Simulation summary

crystal; space group; functional; splitting of the top two valence bands [eV]
C7H8N2O3S; P-1, #2; r2SCAN+rVV10; 0.05
Y3NTe3; P2_1/c, #14; r2SCAN+rVV10; 0.19
Al2BaGeO6; C2/c, #15; DFT-r2SCAN; 0.16
BiSr4NTe; Cmcm, #63; r2SCAN+rVV10; 0.00